Computed values

Calculations on polar orthorhombic (Pca21) ZrO2 with In on 6.25% of the cation sites and compensating vacancies on 1.56% of the O sites ((001) film at -2% biaxial strain, one quasi-random Zr30In2O63 cell) with r2SCAN+rVV10 (remark: not checked against measurements) yield a unit-cell dimension a of 5.164 Å, a cell parameter b of 4.968 Å and a c lattice parameter of 5.170 Å. With LC-ωPBE-D3(BJ)/SMD//B3LYP-D4, we obtain for F⁻-induced Si–Si bond scission in the silicon model cluster SiH₂(SiH₃)–SiH₃ in water (no further explicit waters, etchant at 1 mol/L) (remark: this method missed its lab check; with so few waters the separated reactants lie too high, so the etchant seems too reactive) a reactant-complex free energy at 25 °C, referenced to the free reactants of 17.3 kJ mol⁻¹ and a product-complex free energy at 25 °C, referenced to the free reactants of 43.3 kJ mol⁻¹.